* OsCs₃Cl₇ (P4/mbm, #127): r2SCAN+rVV10 average volume per atom 31.5 Å3/atom
* LaScZnGa (F-43m): DFT-r2SCAN position of the reflectivity dip 500 nm, reflectance R(λ_dip) 50 %